First-principles data

Task: estimate the r²SCAN result for monoclinic GaPd₃Sb (#11).
Answer: 400–700 nm absorption cross section per volume of a sphere in water in the small-particle limit 19 μm²/μm³ and 700–1350 nm absorption cross section per volume of a sphere in water in the small-particle limit 4.6 μm²/μm³

Task: estimate the r²SCAN result for monoclinic AuPd₆Ni₂ (#12).
Answer: normalized volume derivative of the magnetic moment, (V/M)(dM/dV) 0.13 and bulk modulus B 173 GPa

Q: What does r²SCAN give for orthorhombic PdIrNb₁₄ (#65)?
A: The imaginary part of the dielectric constant due to interband transitions at 3 eV is 18 and the imaginary part of the dielectric constant due to interband transitions at 5 eV is 17.

Q: What does r²SCAN give for tetragonal PaScGe₂O₈ (#119)?
A: The hole effective mass m_h* in the (001) plane is 1.3 m₀ and the m_h* (∥ c) is 10 m₀.